Simulation summary

formula	symmetry	theory	remark	mean Fermi velocity [10⁵ m/s]
cubic BaCa₂Mg	Fm3̄m	rev-vdW-DF2	doubtful	3.619